Computed values

According to DFT-r2SCAN, ordered GaSe0.75S1.25 in P1 (+2.4% biaxial strain parallel to (001), zero out-of-plane strain) has a wavenumber of the lowest-lying optical phonon at the Brillouin zone centre (negative if imaginary) of 51.84 cm^-1, a ⟨ε_∞⟩ of 5.961 and an isotropically averaged refractive index n(λ → ∞) of 2.442.
According to DFT-r2SCAN, GaLiGeSeS3 in P1 has a wavenumber of the lowest-lying optical phonon at the Brillouin zone centre (negative if imaginary) of 86.47 cm^-1, a ⟨ε_∞⟩ of 5.081 and an isotropically averaged refractive index n(λ → ∞) of 2.254.